GaPd$_2$Mg (#123), neutral vacant Ga site, 32-atom cell
functional: PBEsol
density of states N(E) averaged over approximately E$_F$ ± 0.4 eV: 0.387 states/eV per atom

NbTi$_5$CN$_5$ (#156), neutral vacant C site, 48-atom cell
functional: r²SCAN
density of states N(E) averaged over approximately E$_F$ ± 0.4 eV: 0.384 states/eV per atom

MoV$_2$Si (#40), neutral vacant Mo site, 32-atom cell
functional: r2SCAN+SOC
density of states N(E) averaged over approximately E$_F$ ± 0.4 eV: 0.722 states/eV per atom

Pd$_9$ZrCa$_2$ (#123), neutral Zr on the Ca site, 24-atom cell
functional: OFR2
density of states N(E) averaged over approximately E$_F$ ± 0.4 eV: 0.625 states/eV per atom

Ti$_6$ZrN$_7$ (#139)
functional: optB88-vdW
density of states N(E) averaged over approximately E$_F$ ± 0.4 eV: 0.431 states/eV per atom

AlZnCuPd (#99), Zn-site Ga, 1 in 8
functional: r²SCAN
density of states N(E) averaged over approximately E$_F$ ± 0.4 eV: 0.263 states/eV per atom

NiBa$_4$ (#43), neutral vacant Ni site, 30-atom cell
functional: r2SCAN+rVV10
density of states N(E) averaged over approximately E$_F$ ± 0.4 eV: 1.032 states/eV per atom

ZrHf$_3$N (#221)
functional: r²SCAN
density of states N(E) averaged over approximately E$_F$ ± 0.4 eV: 0.818 states/eV per atom

BiInAu$_2$Ba (#119), In-site Cd, 1 in 5
functional: HSE06
density of states N(E) averaged over approximately E$_F$ ± 0.4 eV: 0.406 states/eV per atom

MoTa$_3$N$_2$ (#156), N-site P (next to 6 Ta), 1 in 8
functional: GAM
density of states N(E) averaged over approximately E$_F$ ± 0.4 eV: 0.569 states/eV per atom

In$_4$Au$_3$La (#123), Au-site Pt (5-fold site), 1 in 12
functional: PBEsol
density of states N(E) averaged over approximately E$_F$ ± 0.4 eV: 0.435 states/eV per atom

Co$_7$Cr (#225), neutral Co on the Cr site, 32-atom cell
functional: PBEsol
remark: doubtful
density of states N(E) averaged over approximately E$_F$ ± 0.4 eV: 1.304 states/eV per atom
spin polarisation near the Fermi level: -40.26 %
net magnetic moment of the simulation cell (spin only): 34.27 μB
maximum atom-resolved spin moment: 1.736 μB

In$_2$AgNb (#123), neutral Nb self-interstitial, 32-atom cell
functional: r2SCAN+D3(BJ)
density of states N(E) averaged over approximately E$_F$ ± 0.4 eV: 0.408 states/eV per atom

Cu$_3$MgSr$_2$As$_4$ (#21), Cu-site Mn (5-fold site), 1 in 9
functional: PBEsol
density of states N(E) averaged over approximately E$_F$ ± 0.4 eV: 0.220 states/eV per atom
net magnetic moment of the simulation cell (spin only): 3.37 μB
maximum atom-resolved spin moment: 2.788 μB

InIrSr$_2$O$_6$ (#12), neutral vacant O site (4-fold site), 30-atom cell
functional: r²SCAN
density of states N(E) averaged over approximately E$_F$ ± 0.4 eV: 0.274 states/eV per atom
spin polarisation near the Fermi level: -72.05 %
net magnetic moment of the simulation cell (spin only): 4 μB
maximum atom-resolved spin moment: 0.783 μB

Pd3AuSb8 (R-3)
functional: LDA
density of states N(E) averaged over approximately E$_F$ ± 0.4 eV: 0.368 states/eV per atom

In3O4 (I41/amd)
functional: LDA
density of states N(E) averaged over approximately E$_F$ ± 0.4 eV: 0.197 states/eV per atom

Hf$_5$Si$_3$ (#193)
functional: MS1
density of states N(E) averaged over approximately E$_F$ ± 0.4 eV: 0.458 states/eV per atom

GaNb$_3$C (#63), Nb-site Ti (14-fold site), 1 in 18
functional: optPBE-vdW
density of states N(E) averaged over approximately E$_F$ ± 0.4 eV: 0.472 states/eV per atom

ReB2-type WB$_2$ (#194)
functional: LDA
density of states N(E) averaged over approximately E$_F$ ± 0.4 eV: 0.148 states/eV per atom

Ga$_4$Zn$_3$Ba (#123), Ga-site Ge, 1 in 16
functional: BEEF-vdW
density of states N(E) averaged over approximately E$_F$ ± 0.4 eV: 0.368 states/eV per atom

ScAuGa (P-6m2), Hg substituting for Ga, 1 in 12
functional: r2SCAN+SOC
density of states N(E) averaged over approximately E$_F$ ± 0.4 eV: 0.431 states/eV per atom

Au$_4$Ti (#12), Ti-site Pb, 1 in 6
functional: r²SCAN
density of states N(E) averaged over approximately E$_F$ ± 0.4 eV: 0.486 states/eV per atom

ordered YTe$_{0.5}$Se$_{0.5}$ (#99), neutral vacant Se site, 32-atom cell
functional: PBEsol
density of states N(E) averaged over approximately E$_F$ ± 0.4 eV: 0.512 states/eV per atom